Calculated properties

## pristine Ir(111) slab, band of the antisymmetric deformation of CH3 bonded to Ir (mixed with the antisymmetric deformation of CH3 bonded to Ga; 2 modes per cell) at the reacting site after the step GaMe3 → GaMe2* + Me*, 1.0 nm² surface cell
rev-vdW-DF2 results
remark: such values missed their lab check in r2SCAN+rVV10; the product may have lower forms
intensity-weighted band center in the harmonic approximation: 1390 1/cm

## (10$\bar{1}$0) surface of AlN with one NH$_2$ group bonded to each outermost aluminum and one hydrogen atom to each outermost nitrogen, band of the bend of NH bonded to three Al (4 modes per cell) at the reacting site before the step N-H* + HfCl4 → N-HfCl3* + HCl, 0.9 nm² surface cell
PBEsol results
intensity-weighted band center in the harmonic approximation: 953 1/cm

## bare Al(111), band of the antisymmetric C-H stretch of CH3 bonded to Al (2 modes per cell) at the reacting site after the step SiMe3* → SiMe2* + Me* (earlier: SiMe3(NMe2) dissociates at its bond to NMe2), 1.1 nm² cell
r2SCAN+rVV10 results
remark: such values missed their lab check in r2SCAN+rVV10; the product may have lower forms
intensity-weighted band center in the harmonic approximation: 3062 1/cm
fundamental frequency in the Morse oscillator model: 2931 1/cm
harmonic frequency with H replaced by D: 2263 1/cm

## amorphous SiO$_2$ with a surface OH density of 4.1 nm⁻², band of the O-H stretch of hydrogen-bonded OH bonded to Si (the lower in wavenumber of 2 such; one mode per cell) at the reacting site before the step O-H* + O-Hf(OH)3* → (O)2Hf(OH)2* + H2O (earlier: HfCl4 binds at O-H and loses Cl as HCl, then H2O replaces the grafted group's Cl with OH, releasing HCl (three times)), 1.5 nm² surface cell
PBEsol results
remark: such values missed their lab check in r2SCAN+rVV10; one small patch, and a learned potential made the glass
harmonic vibrational frequency: 2838 1/cm

## HfO$_2$ in Pca2$_1$, scandium-carbon pair (ScHf–CO), charge +3, at a 3-fold site of O, C1 symmetry, local vibrational mode: the highest of 3
r²SCAN results
remark: its lab check passed, but had no case like this
harmonic frequency: 1302 1/cm
harmonic vibrational wavenumber after ¹²C → ¹³C isotopic substitution of the defect's C: 1270 1/cm
harmonic wavenumber after ¹⁶O → ¹⁸O isotopic substitution of one oxygen atom 1.31 Å from the defect's carbon: 1283 1/cm

## pristine Mo(110) slab, gain peak (mostly the bend of CH bonded to two C and two Mo) in the infrared difference spectrum (after less before, reacting groups only, field normal to the surface, 20 cm-1 line width) of the step C5H5* → C5H4* + H* (earlier: Cp is adsorbed alone), 1.1 nm² surface cell
r2SCAN+rVV10 results
remark: such values missed their lab check in r2SCAN+rVV10; the product may have lower forms
harmonic vibrational frequency: 1007 1/cm

## molybdenite (MoS$_2$) in P6$_3$/mmc, tungsten-nitrogen pair (WMo–NS), 2H polytype, at the measured lattice, charge 0, Cs symmetry, local vibrational mode: the 2nd highest of 3
RPBE results
harmonic frequency: 559 1/cm

## GaP, hydrogen-nitrogen pair (H$_{i}$–N$_{P}$), charge -1, C2v symmetry, local vibrational mode: the 4th highest of 6
r²SCAN results
remark: the cell may be too small
harmonic frequency: 539 1/cm
localised-mode wavenumber in the harmonic approximation for ¹⁵N rather than ¹⁴N on the defect's N site: 522 1/cm

## H-terminated Si(110) (apart from the reaction site), band of the bend of SiH bonded to Ge and two Si (2 modes per cell) beside the reacting site before the step SiH2Cl2(g) → SiH2Cl* + Cl* (at two bonded surface atoms (bare Ge and bare Ge)), 1.3 nm² surface cell
r2SCAN+rVV10 results
intensity-weighted band center in the harmonic approximation: 614 1/cm
harmonic frequency with H replaced by D: 454 1/cm

## β-Ga$_2$O$_3$ in C2/m, silicon-carbon pair (SiGa–CO), charge -1, at a 4-fold site of O and a 4-fold site of Ga, Cs symmetry, local vibrational mode: the highest of 2, shared by the defect's C and Si
RPBE at r2SCAN's lattice results
remark: its lab check passed, but had no case like this
harmonic frequency: 1015 1/cm

## cubic Y$_2$O$_3$, silicon-germanium pair (SiY–GeY), charge 0, C1 symmetry, local vibrational mode: the highest of 4, mainly a stretch of O-Si
HSE06 at r2SCAN's lattice results
remark: its lab check passed, but had no case like this
harmonic frequency: 860 1/cm

## AlAs, oxygen dopant on an arsenic site (OAs), charge -1, Cs symmetry, local vibrational mode: the 8th highest of 8, mostly of atoms other than the defect's O, in a phonon gap
r²SCAN results
remark: its lab check passed, but had no case like this
harmonic frequency: 226 1/cm
ω$_{harm}$ (¹⁶O→¹⁸O at defect O): 225 1/cm

## bare Ru(0001), band of the antisymmetric W-F stretch of F bonded to Ru and W (the higher in wavenumber of 2 such; one mode per cell) at the reacting site before the step WF5* → WF4* + F* (earlier: WF6 dissociates at its bond to F), 1.0 nm² cell
r2SCAN+rVV10 results
remark: such values missed their lab check in r2SCAN+rVV10
harmonic vibrational frequency: 483 1/cm

## GaN, magnesium-boron pair (MgGa–BGa), charge 0, C1 symmetry, local vibrational mode: the 3rd highest of 9, mostly of atoms other than the defect's B
r²SCAN results
harmonic frequency: 802 1/cm
harmonic local-mode frequency with boron-10 substituted for the defect's boron-11 atom: 805 1/cm

## 2H-WSe2 in P63/mmc, N on Se's site next to a vacancy of Se, 2H polytype, at the measured lattice, charge +1, C3v symmetry, local vibrational mode: the 2nd highest of 2
HSE06 results
harmonic frequency: 431 1/cm

## zinc-blende ZnS in F-43m, Al on Zn's site next to interstitial H, charge 0, C3v symmetry, local vibrational mode: the 3rd highest of 5, 2-fold degenerate
HSE06 at r2SCAN's lattice results
harmonic wavenumber for a supercell of 64 lattice sites with single-k-point sampling: 429 1/cm

## hydroxylated monoclinic ZrO2(001), with 7.5 bridging OH per nm², band of the O-H stretch of OH bonded to two Zr (3 modes per cell) at the reacting site before the step O-H* + MoO2Cl2 → O-MoO2Cl* + HCl, 1.1 nm² cell
PBEsol results
remark: such values missed their lab check in r2SCAN+rVV10
intensity-weighted band center in the harmonic approximation: 3700 1/cm

## pristine Cu(100) slab, band of the Mo-Cl stretch of Cl bonded to Mo (one mode per cell) at the reacting site after the step MoO2Cl2 → MoO2Cl* + Cl*, 1.0 nm² surface cell
r2SCAN+rVV10 results
remark: such values missed their lab check in r2SCAN+rVV10; the product may have lower forms
harmonic vibrational frequency: 413 1/cm

## pristine W(110) slab, band of the symmetric Mo-F stretch of F bonded to Mo and W (mixed with the W-F stretch of F bonded to Mo and W; one mode per cell) at the reacting site after the step MoF6 → MoF5* + F*, 1.1 nm² surface cell
r2SCAN+rVV10 results
remark: such values missed their lab check in r2SCAN+rVV10; the product may have lower forms
harmonic vibrational frequency: 358 1/cm

## 4H-SiC, vacancy-silicon pair (VC–SiC), 4H polytype, charge -1, C1 symmetry, local vibrational mode: the 2nd highest of 2, in a phonon gap
RPBE at r2SCAN's lattice results
remark: its lab check passed, but had no case like this
harmonic frequency: 641 1/cm

## (10$\bar{1}$0) surface of β-Si$_3$N$_4$ bearing 4.5 NH$_2$ and 4.5 NH per square nanometer, band of the scissor of NH2 bonded to Si (4 modes per cell) at the reacting site before the step N-H* + Hf(NMe2)4 → N-Hf(NMe2)3* + HNMe2, 1.3 nm² surface cell
PBEsol results
remark: such values missed their lab check in r2SCAN+rVV10
intensity-weighted band center in the harmonic approximation: 1517 1/cm

## hexagonal La2O3 in P-3m1, Al on La's site next to interstitial H, charge -1, Cs symmetry, local vibrational mode: the 2nd highest of 7
r²SCAN results
harmonic frequency: 918 1/cm
harmonic wavenumber for a supercell of 70 lattice sites with single-k-point sampling: 908 1/cm

## hydroxylated α-Al$_2$O$_3$(0001) with a bridging OH density of 15.3 nm⁻², band of the antisymmetric Mo-F stretch of F bonded to Mo (mixed with the bend of OH bonded to two Al; the higher in wavenumber of 2 such; 2 modes per cell) at the reacting site after the step O-H* + MoF6 → O-MoF5* + HF, 1.4 nm² surface cell
rev-vdW-DF2 results
remark: such values missed their lab check in r2SCAN+rVV10; the product may have lower forms; less sure, as it couples to atoms that were held
intensity-weighted band center in the harmonic approximation: 597 1/cm

## amorphous InGaZnO$_4$ with a surface OH density of 6.9 nm⁻², band of the bend of OH bonded to Hf and In (the lower in wavenumber of 2 such; one mode per cell) at the reacting site after the step O-HfCl3* + H2O → O-HfCl2(OH)* + HCl (earlier: HfCl4 binds at O-H and loses Cl as HCl), 1.2 nm² surface cell
PBEsol results
remark: such values missed their lab check in r2SCAN+rVV10; one small patch, and a learned potential made the glass; other bonds also changed, which the equation doesn't show; the product may have lower forms; less sure, as it couples to atoms that were held
harmonic vibrational frequency: 447 1/cm